DFT results

NaAgZr2N2S2 [Pm] / r2SCANh / computed band gap: 2.3 eV
Cu12Fe17OsO40 [C2/m] / r2SCAN / computed band gap: 0.4 eV
Ta8Fe16Zn3Ge5 [P4/mmm], double counting: fixed, bands: pbesol, kelvin: 600 / PBEsol+DMFT at 600 K with a fixed double counting, paramagnetic / energy gap from paramagnetic DMFT: 0.0 eV / mass renormalisation factor within DMFT: 1.64 / Sommerfeld parameter γ per f.u. in dynamical mean-field theory (DMFT): 82.8 mJ/(mol K²) / largest dynamically screened local magnetic moment along a single axis in the paramagnetic phase (DMFT): 0.34 μ_B / maximum DMFT instantaneous local moment √⟨m_z²⟩: 1.71 μ_B
Lu2Cr7N9 [C2/m] / HSE06 / E (HSE06): 445 GPa / shear modulus of elasticity: 185.9 GPa / bulk modulus calculated with the HSE06 hybrid functional: 243 GPa